Computed values

Calculations on holes in YPtGe2 in Immm with r2SCAN with spin–orbit coupling (remark: The undoped crystal's own electrons and holes change the coefficient by 10 μV/K or more up to 10²¹ per cm³ at 300 K, up to 10²¹ at 600 K and up to 10²¹ at 900 K, and the second set's often at heavier doping and lower temperature too. Those values hang on the overlap, and on giving electrons and holes the same relaxation time. HSE06 gives these bands no gap) yield a Seebeck coefficient at 600 K (doping 1e+21 per cm³) of 7 μV/K.
With r2SCAN meta-GGA, we obtain for PdPt3Si2 in Pmc21 a field gradient's asymmetry (Pd) of 0.28.
With r2SCAN with spin–orbit coupling, we obtain for tetragonal intermetallic FeCo3Ga2 in P4/mmm, #123 an orbital moments (spins along c, Fe) of 0.048 μB and an orbital moments (spins along a, Fe) of 0.045 μB.
Calculations on tetragonal intermetallic TaMn2Ga5 in I4/mmm, #139 with r2SCAN with spin–orbit coupling yield an orbital moments (spins along c, Mn) of 0.025 μB, an orbital moments (spins along a, Ta) of -0.008 μB and an orbital moments (spins along a, Mn) of 0.021 μB.
Calculations on the 197Au Mössbauer effect in tetragonal intermetallic LaAuAl6 in P4/mmm, #123 with r2SCAN meta-GGA yield a quadrupole splitting (Au) of 1.23 mm/s, a field gradient Vzz (Au) of 11.6 ×10²¹ V/m² and a field gradient's asymmetry (Au) of 0.00.
With r2SCAN meta-GGA, we obtain for monoclinic intermetallic FeCo8Ir2 in C2/m, #12 a field gradient's asymmetry (Fe) of 0.09, a field gradient Vzz (Ir) of -2.66 ×10²¹ V/m², a field gradient's asymmetry (Ir) of 0.35, a quadrupole coupling size (Ir) of 52.5 MHz and a highest NQR line (Ir) of 26.8 MHz.
With r2SCAN meta-GGA, we obtain for the 197Au Mössbauer effect in rhombohedral intermetallic NdAu3Al7 in R-3c, #167 a quadrupole splitting (Au) of -0.75 mm/s, a field gradient Vzz (Au) of -6.41 ×10²¹ V/m² and a field gradient's asymmetry (Au) of 0.79.
Calculations on cubic barium palladium indium oxide (Ba2PdInO6) in Fm-3m, #225 with r2SCAN meta-GGA yield a spin wave stiffness of 597 meV Å² and an exchange stiffness of 1.7 pJ/m.
With r2SCAN with spin–orbit coupling, we obtain for orthorhombic intermetallic MoCoNi14 in Amm2, #38 a magnetic anisotropy constant of 0.059 MJ/m³ and a magnetic anisotropy energy of 0.0049 meV per magnetic atom.
Calculations on the Nb_V defect in αII-O5PV (in the growth that favours it most) with r2SCAN+rVV10 with HSE06 band edges yield a formation energy with Fermi level in mid gap of 0.62 eV.
With r2SCAN meta-GGA, we obtain for tetragonal CaMnO3 a Curie Weiss temperature of -234 K.
With r2SCAN with HSE06 band edges, we obtain for the Va_Y defect in double perovskite Ba2O6SbY (in the growth that favours it most) a formation energy with Fermi level at valence band top (charge +2) of 2.51 eV.
With HSE06 hybrid DFT, we obtain for interstitial Ag in amorphous La2Si2O7 (remark: this method missed its lab check; a learned potential made the glass; often inside a band) a standard deviation over sites of the vertical level above valence band (charge +1 to +2) of 0.12 eV.
Calculations on interstitial H in SiB3 in Imma with HSE06 hybrid DFT yield a transition level above valence band (+1/-1) of 1.65 eV and a transition level below conduction band (+1/-1) of 0.53 eV.
Calculations on orthorhombic BaMo2O11Se2 in Cmc21, #36 (at 300 K) with r2SCAN meta-GGA yield a frequency below which heat is carried in 100 nm grains (90%) of 310 cm-1.
With r2SCAN meta-GGA, we obtain for tetragonal lanthanum iridium aluminum silicide (LaIrAl4Si2) in P4/mmm, #123 a quadrupole coupling size (Ir) of 196 MHz and a highest NQR line (Ir) of 98.2 MHz.